Simulation summary

Task: estimate the DFT-r2SCAN result for La5In2 in Ibam.
Answer: n(La 5d) per atom summed over filled states 2.2, mean energy of the filled lanthanum 5d states measured from the Fermi level -1.08 eV, n(La 4f) per atom summed over filled states 0.1, mean energy of the filled lanthanum 4f states measured from the Fermi level -0.75 eV, n(In 5s) per atom summed over filled states 1.2 and mean energy of the filled indium 5s states measured from the Fermi level -5.31 eV

Q: What does r2SCAN+U give for Ra2CrNpO6 in Fm-3m?
A: The n(O 2p) per atom summed over filled states is 5.0 and the centre of gravity of the occupied O 2p states with respect to the top of the valence band is -3.00 eV.

Q: What does DFT-r2SCAN give for TaSrGe3 in P63/mmc, hexagonal?
A: The n(Ta 5d) per atom summed over filled states is 4.1, the mean energy of the filled tantalum 5d states measured from the Fermi level is -2.51 eV, the n(Ge 4s) per atom summed over filled states is 1.4, the mean energy of the filled germanium 4s states measured from the Fermi level is -8.79 eV, the n(Ge 4p) per atom summed over filled states is 3.0 and the mean energy of the filled germanium 4p states measured from the Fermi level is -2.91 eV.

Task: estimate the DFT-r2SCAN result for GaZr2Y2Sb in I4mm, tetragonal.
Answer: n(Y 4d) per atom summed over filled states 2.0, mean energy of the filled yttrium 4d states measured from the Fermi level -1.69 eV, n(Zr 4d) per atom summed over filled states 3.1, mean energy of the filled zirconium 4d states measured from the Fermi level -1.53 eV, n(Ga 4s) per atom summed over filled states 1.2 and mean energy of the filled gallium 4s states measured from the Fermi level -6.24 eV

Q: What does r2SCAN+rVV10 give for HfSc3Tl3Te8 in R-3m, rhombohedral?
A: The n(Te 5s) per atom summed over filled states is 1.7, the centre of gravity of the occupied Te 5s states with respect to the top of the valence band is -11.42 eV, the n(Te 5p) per atom summed over filled states is 4.6 and the centre of gravity of the occupied Te 5p states with respect to the top of the valence band is -2.92 eV.

Q: What does r2SCAN+rVV10 give for C15H16O2S2 in P-1, triclinic?
A: The n(C 2p) per atom summed over filled states is 2.8, the centre of gravity of the occupied C 2p states with respect to the top of the valence band is -5.32 eV, the n(H 1s) per atom summed over filled states is 0.7, the centre of gravity of the occupied H 1s states with respect to the top of the valence band is -5.59 eV, the n(O 2p) per atom summed over filled states is 4.2 and the centre of gravity of the occupied O 2p states with respect to the top of the valence band is -6.03 eV.

Q: What does r2SCAN+U give for V3O7 in I4/mmm?
A: The n(V 3d) per atom summed over filled states is 2.9, the mean energy of the filled vanadium 3d states measured from the Fermi level is -4.99 eV, the n(O 2p) per atom summed over filled states is 4.7 and the mean energy of the filled oxygen 2p states measured from the Fermi level is -4.40 eV.

Q: What does r2SCAN+rVV10 give for C14H13BrN2PdS in P-1?
A: The n(N 2p) per atom summed over filled states is 3.2, the centre of gravity of the occupied N 2p states with respect to the top of the valence band is -5.23 eV, the n(H 1s) per atom summed over filled states is 0.7, the centre of gravity of the occupied H 1s states with respect to the top of the valence band is -5.71 eV, the n(Pd 4d) per atom summed over filled states is 8.8 and the centre of gravity of the occupied Pd 4d states with respect to the top of the valence band is -1.92 eV.

Q: What does DFT-r2SCAN give for Nd3Mn4Sn4 in Immm?
A: The n(Sn 5p) per atom summed over filled states is 3.3 and the mean energy of the filled tin 5p states measured from the Fermi level is -2.57 eV.

Task: estimate the DFT-r2SCAN result for Zn2Ni5Si in I4/mmm, tetragonal.
Answer: n(Ni 3d) per atom summed over filled states 9.0, mean energy of the filled nickel 3d states measured from the Fermi level -2.03 eV, n(Zn 3d) per atom summed over filled states 10, mean energy of the filled zinc 3d states measured from the Fermi level -7.61 eV, n(Si 3p) per atom summed over filled states 3.1 and mean energy of the filled silicon 3p states measured from the Fermi level -5.03 eV

Q: What does DFT-r2SCAN give for Au5AgSi in P4/mmm, tetragonal?
A: The n(Ag 4d) per atom summed over filled states is 9.9, the mean energy of the filled silver 4d states measured from the Fermi level is -4.64 eV, the n(Au 5d) per atom summed over filled states is 9.7, the mean energy of the filled gold 5d states measured from the Fermi level is -4.69 eV, the n(Si 3p) per atom summed over filled states is 3.1 and the mean energy of the filled silicon 3p states measured from the Fermi level is -4.91 eV.

Q: What does DFT-r2SCAN give for GaY2Si2 in P4/mbm, tetragonal?
A: The n(Y 4d) per atom summed over filled states is 2.2, the mean energy of the filled yttrium 4d states measured from the Fermi level is -2.65 eV, the n(Ga 4s) per atom summed over filled states is 1.2, the mean energy of the filled gallium 4s states measured from the Fermi level is -6.45 eV, the n(Ga 4p) per atom summed over filled states is 2.1 and the mean energy of the filled gallium 4p states measured from the Fermi level is -3.31 eV.

Task: estimate the DFT-r2SCAN result for double perovskite IrSm2NaO6.
Answer: n(Sm 5d) per atom summed over filled states 1.2, centre of gravity of the occupied Sm 5d states with respect to the top of the valence band -3.92 eV, n(Ir 5d) per atom summed over filled states 6.3, centre of gravity of the occupied Ir 5d states with respect to the top of the valence band -4.53 eV, n(O 2p) per atom summed over filled states 4.9 and centre of gravity of the occupied O 2p states with respect to the top of the valence band -3.44 eV

Task: estimate the DFT-r2SCAN result for V2PbNa2O7 in R32, rhombohedral.
Answer: n(O 2p) per atom summed over filled states 4.9 and centre of gravity of the occupied O 2p states with respect to the top of the valence band -2.30 eV

Q: What does r2SCAN+rVV10 give for C10H6N12O8 in P21/c?
A: The n(N 2p) per atom summed over filled states is 3.0 and the centre of gravity of the occupied N 2p states with respect to the top of the valence band is -3.84 eV.

Task: estimate the DFT-r2SCAN result for RhCaAsF in P4/nmm, tetragonal.
Answer: n(F 2p) per atom summed over filled states 5.8 and mean energy of the filled fluorine 2p states measured from the Fermi level -7.48 eV

Task: estimate the r2SCAN+rVV10 result for C24H32N10O10Zn in P-1, triclinic.
Answer: n(N 2p) per atom summed over filled states 3.7, centre of gravity of the occupied N 2p states with respect to the top of the valence band -5.26 eV, n(H 1s) per atom summed over filled states 0.6 and centre of gravity of the occupied H 1s states with respect to the top of the valence band -7.15 eV

Q: What does DFT-r2SCAN give for In3SrBa5 in P63/mcm, hexagonal?
A: The n(Ba 5p) per atom summed over filled states is 6.0, the mean energy of the filled barium 5p states measured from the Fermi level is -14.12 eV, the n(In 5s) per atom summed over filled states is 1.7, the mean energy of the filled indium 5s states measured from the Fermi level is -4.71 eV, the n(In 5p) per atom summed over filled states is 3.4 and the mean energy of the filled indium 5p states measured from the Fermi level is -0.61 eV.

Task: estimate the r2SCAN+rVV10 result for Ag4Ba3As4 in Immm, orthorhombic.
Answer: n(As 4p) per atom summed over filled states 4.4 and mean energy of the filled arsenic 4p states measured from the Fermi level -2.54 eV

Q: What does DFT-r2SCAN give for CrRaTeO6 in C2, monoclinic?
A: The n(O 2p) per atom summed over filled states is 5.0 and the centre of gravity of the occupied O 2p states with respect to the top of the valence band is -3.18 eV.

Task: estimate the DFT-r2SCAN result for MgCo3P2 in C2/m.
Answer: n(Co 3d) per atom summed over filled states 8.0, mean energy of the filled cobalt 3d states measured from the Fermi level -2.00 eV, n(P 3p) per atom summed over filled states 3.9 and mean energy of the filled phosphorus 3p states measured from the Fermi level -5.21 eV

Q: What does DFT-r2SCAN give for ZrTi2Pd4P4 in Pm?
A: The n(Zr 4d) per atom summed over filled states is 3.1, the mean energy of the filled zirconium 4d states measured from the Fermi level is -3.26 eV, the n(Ti 3d) per atom summed over filled states is 2.9, the mean energy of the filled titanium 3d states measured from the Fermi level is -2.36 eV, the n(Pd 4d) per atom summed over filled states is 9.2 and the mean energy of the filled palladium 4d states measured from the Fermi level is -4.08 eV.

Task: estimate the r2SCAN+rVV10 result for Ba6As3IBr2 in C2/m.
Answer: n(Ba 5p) per atom summed over filled states 6.0, centre of gravity of the occupied Ba 5p states with respect to the top of the valence band -12.91 eV, n(As 4s) per atom summed over filled states 1.8, centre of gravity of the occupied As 4s states with respect to the top of the valence band -8.29 eV, n(As 4p) per atom summed over filled states 5.0 and centre of gravity of the occupied As 4p states with respect to the top of the valence band -0.35 eV

Q: What does DFT-r2SCAN give for RhZrAs in Pnma, orthorhombic?
A: The n(As 4p) per atom summed over filled states is 3.6 and the mean energy of the filled arsenic 4p states measured from the Fermi level is -4.71 eV.